Calculated properties

| Compound | Symmetry | System | Functional | Remark | Result |
|---|---|---|---|---|---|
| amorphous multicomponent oxide with In, Ga and Zn cations in a mole ratio of 1:4:1 | - | In atom (neighbours O at 2.04, 2.08, 2.09, 2.13 and 2.16 Å; nearest metal Ga at 2.89 Å; 4.88 Å from the defect) at an O vacancy (charge +1; the missing O was bonded to 1 In, 1 Ga and 1 Zn; nearest metals Ga at 1.7 Å, In at 2.0 Å, Zn at 2.5 Å, Ga at 3.2 Å and Ga at 3.5 Å) | r²SCAN | a learned potential made the glass; this form is never the stable one in HSE06 | N_s↑ − N_s↓ in the atom's PAW sphere 0.002 electrons; p-electron spin moment of the atom within its PAW sphere 0.001 electrons; n_d↑ − n_d↓ in the atom's PAW sphere 0.001 electrons |
| (110)-oriented silicon in which every top surface atom carries one H atom | - | etch step (*Si)(*SiH)2SiH + HF(g) + HF(g) → (*Si)(*SiH)2SiF + HF(g) + H2(g) (HF replacing H, with a second HF as the proton's relay), 1.25 nm² cell | transition-state theory on HSE06-D3(BJ)//r2SCAN+rVV10 | r2SCAN+rVV10 missed its lab check on barriers | log10(k/s⁻¹) for barrier crossing from the adsorbed state at 25 °C -11.6; log10(k/s⁻¹) for barrier crossing from the adsorbed state at 250 °C -1.9; log10(k/s⁻¹) for barrier crossing from the adsorbed state at 600 °C 3.2 |
| protonolysis channel of the gas-phase ScCl3 + HN(CH3)2 reaction leading to Sc(N(CH3)2)Cl2 + HCl | - | - | r2SCAN-D4//ωB97X-D3(BJ) | the same calculation in ωB97M-V missed its lab check on transition metals' reaction enthalpies | enthalpy change from reactants to products at 298 K 78.3 kJ/mol |
| gas-phase ligand-exchange reaction SiH2Cl2 + AlI3 → SiH2ClI + AlClI2 | - | - | ωB97M-V//ωB97X-D3(BJ) | not checked against measurements | enthalpy change from reactants to products at 298 K 6.8 kJ/mol; ΔG_rxn (100 °C, 1 bar) -0.3 kJ/mol; ΔG_rxn (200 °C, 1 bar) -2.4 kJ/mol; ΔG_rxn (300 °C, 1 bar) -4.7 kJ/mol; ΔG_rxn (400 °C, 1 bar) -6.9 kJ/mol |
| gaseous Hf(NMe2)2 | - | name: bis(dimethylamido)hafnium | B2GP-PLYP-D3(BJ)//ωB97X-D3(BJ) | not checked against measurements; more diffuse functions might bind the anion more; the ion is at best metastable | adiabatic electron affinity (AEA) -0.06 eV; E(neutral) − E(anion) at the anion's equilibrium geometry 0.07 eV |
| 2H-tungsten disulphide | P6_3/mmc | complex formed by a Cl substitutional on S and a N substitutional on S, 2H polytype, at the measured lattice, charge 0, C3v symmetry, local vibrational mode: the 3rd highest of 3, mostly of atoms other than the defect's N, in a phonon gap | RPBE | its lab check passed, but had no case like this | harmonic frequency 195 cm^-1 |
| gas-phase reaction SiMe3(Me-amd) → SiMe3 + Me-amd | - | Me-amd: N,N'-dimethylacetamidinato | a collision-limit estimate on ωB97M(2)//PBE0-D3(BJ) | not checked against measurements | upper-bound log10 k(p→∞) at 200 °C, with k in s⁻¹ -24.9; upper-bound log10 k(p→∞) at 300 °C, with k in s⁻¹ -17.0; upper-bound log10 k(p→∞) at 400 °C, with k in s⁻¹ -11.5 |
| freestanding (001)-oriented ZrO2 thin film 8 cation layers thick, cut from the ferroelectric orthorhombic Pca2_1 phase | - | polar axis c, 1×2 cell, with 1 × (O²⁻ added on the positive face and O²⁻ taken off on the negative face) per 53 Å² cell | r2SCAN+rVV10 | not checked against measurements; the k-mesh can miss a band edge | E_ea relative to the bulk conduction-band edge (positively polarised face) 3.34 eV; electron affinity from the bulk CBM at the negative polar surface 3.47 eV |
| tetragonal P4mm BaTiO3(001) ferroelectric capacitor with Pt(001) electrodes under short-circuit boundary conditions | - | 17 cation planes thick, ending in TiO2, at -1% biaxial strain, fcc Pt strained to fit the film, abrupt single-domain model | TASK on r2SCAN+rVV10 geometries | the same calculation in r2SCAN+rVV10 missed its lab check; sensitive to the k-mesh; carriers spilled into the film in r2SCAN+rVV10, so barriers and fields reflect a pinned band edge, not the interface; includes any change in the interface's bonding | change in electron barrier height on polarisation reversal (pointing away from the electrode minus towards it) 0.92 eV |
| elementary step SiBrCl* → SiBr* + Cl* on the Si-terminated (210) surface of HfSi (cell with b < c < a) | - | - | rev-vdW-DF2 | not checked against measurements | ΔE of reaction with adsorbates at infinite separation -0.27 eV |
| gas-phase dissociative ionization e⁻ + GeH2(PMe3) → GeH(PMe3) + H⁺ + 2 e⁻ | - | - | CCSD(T)//ωB97X-D3(BJ) | not checked against measurements | 0 K thermochemical limit for the reaction 16.57 eV |
| H at the Cu/TaN coincidence phase boundary, (111) plane of Cu against the N-terminated (0001) plane of WC-type TaN | - | one solute atom per 0.66 nm², matched at 4:3 surface cells, rotated by 30°, TaN strained by -0.6% and -0.6% | GGA-PBEsol | not checked against measurements; an idealized interface, with no sites tried inside the TaN | minimum segregation energy over all sites, relative to an interstitial site in bulk Cu (negative if bound) 0.06 eV |